First-principles data

a-InGaZnO (In:Ga:Zn = 1:2:1), O atom (bonded to 2 In and 1 Ga; 2.95 Å from the defect) at an O vacancy (charge +2; the missing O was bonded to 2 In and 1 Ga; nearest metals Ga at 2.0 Å, In at 2.0 Å, In at 2.9 Å, In at 3.4 Å and Ga at 3.5 Å) by HSE06 on r2SCAN geometries (remark: such values missed their lab check; a learned potential made the glass; includes a lasting rearrangement of the glass) → NQCC C_Q for ¹⁷O 4.79 MHz
amorphous gallium zinc oxide with an atomic Ga:Zn ratio of 2:1, O atom (bonded to 2 Ga and 2 Zn at 1.84 to 2.29 Å), defect-free, melt-quenched sample 1 by DFT (r2SCAN) (remark: such values missed their lab check; a learned potential made the glass) → NQCC C_Q for ¹⁷O -3.40 MHz, asymmetry parameter η of the electric field gradient tensor 0.67
a-InGaZnO (In:Ga:Zn = 1:3:2), O atom (bonded to 2 Ga and 1 Zn at 1.85 to 2.04 Å) (the higher in coupling of 2 such), defect-free, melt-quenched sample 7 by LAK on r2SCAN geometries (remark: such values missed their lab check; a learned potential made the glass) → NQCC C_Q for ¹⁷O 4.05 MHz
amorphous InGaZnO4 quenched at 270 K/ps, O atom (bonded to 2 In and 1 Zn; 3.61 Å from the defect) at an O vacancy holding two H (charge 0; as two H on metals; the missing O was bonded to 2 In and 1 Ga; nearest metals Ga at 1.8 Å, In at 2.3 Å, Zn at 2.8 Å, In at 2.9 Å and Zn at 3.5 Å) by LAK on r2SCAN geometries (remark: such values missed their lab check; a learned potential made the glass; includes a lasting rearrangement of the glass) → NQCC C_Q for ¹⁷O 3.95 MHz
a-InGaZnO (In:Ga:Zn = 4:1:1), O atom (bonded to 2 In and 1 Zn; 3.02 Å from the defect) at interstitial H (charge -1; as H on metal; nearest metals In at 1.8 Å, Zn at 2.1 Å, In at 2.6 Å, Zn at 2.8 Å and In at 3.0 Å) by LAK on r2SCAN geometries (remark: such values missed their lab check; a learned potential made the glass; usually not the lowest form at this charge) → NQCC C_Q for ¹⁷O 4.91 MHz
amorphous indium zinc oxide with an atomic In:Zn ratio of 2:1, O atom (bonded to 3 In and 1 Zn at 1.91 to 2.31 Å), defect-free, melt-quenched sample 2 by HSE06 on r2SCAN geometries (remark: such values missed their lab check; a learned potential made the glass) → NQCC C_Q for ¹⁷O -1.66 MHz
amorphous Ga2O3, O atom (bonded to 3 Ga at 1.89 to 1.94 Å) (the higher in coupling of 2 such), defect-free, quenched sample 3 by LAK on r2SCAN geometries (remark: such values missed their lab check; a learned potential made the glass) → NQCC C_Q for ¹⁷O 7.09 MHz
amorphous indium gallium oxide with an atomic In:Ga ratio of 1:5, O atom (bonded to 2 In and 1 Ga; 2.66 Å from the defect) at interstitial H (charge -1; as a hydroxyl; nearest metals Ga at 2.5 Å, In at 2.5 Å, Ga at 2.5 Å, Ga at 2.8 Å and In at 2.9 Å) by HSE06 on r2SCAN geometries (remark: such values missed their lab check; a learned potential made the glass; metals trap two of the electrons, and in HSE06 such forms are almost never as stable as charge +1) → NQCC C_Q for ¹⁷O 6.35 MHz